First-principles data

Crystal, Space group, Theory, Mean electron mass [m_e]
InZrF7, P21, r2SCAN+rVV10, 3.44
TlAlF6, P21/c, r2SCAN+rVV10, 0.73
K2HgCl2F2, I4/mmm, r²SCAN, 0.62
Hg2Br2ClF, Cm, r2SCAN+rVV10, 0.46
CdBeO2, Pna21, r2SCAN+rVV10, 0.34
rhombohedral BiAlO3, R3c, r2SCAN+rVV10, 0.39
LiBiMgCl6, R3, r2SCAN+rVV10, 1.39
LiBiCdCl6, P312, r2SCAN+rVV10, 0.56